Simulation summary

Task: estimate the r2SCAN meta-GGA result for wurtzite-stannite Cu2CdSiS4.
Answer: incompressibility 80 GPa